Calculated properties

r²SCAN gives phosphorus substituting for nitrogen next to fluorine substituting for nitrogen in wurtzite gallium nitride (net charge +2 e) a Bader atomic charge at a single Ga site (distance to defect centre: 1.5 Å) of 1.41 e, a Bader atomic charge at a single Ga site (distance to defect centre: 2.4 Å) of 1.47 e, an average net Bader charge of 2 gallium atoms at a distance of 2.7 Å from the defect centre of 1.62 e, an average net Bader charge of 2 gallium atoms at a distance of 3.4 Å from the defect centre of 1.46 e, an average net Bader charge of 2 nitrogen atoms at a distance of 3.5 Å from the defect centre of -1.60 e and a Bader atomic charge at a single Ga site (distance to defect centre: 3.6 Å) of 1.63 e.
HSE06-D3(BJ)//r²SCAN+rVV10 with a ωB97M-V cluster correction predicts that the etch step (*O)3SiCl + HCl(g) → (*O)2SiCl2 + *OH (HCl breaking the Si-O back bond) on hydroxylated (101) face of α-cristobalite (SiO2) bearing 4.9 Q³ silanols per nm² (1.63 nm² supercell) (remark: r2SCAN+rVV10 missed its lab check on barriers) has an activation energy Ea with respect to the adsorbed reactant state of 1.76 eV, a barrier height relative to the separated reactants of 1.41 eV and a back-reaction barrier of 0.49 eV.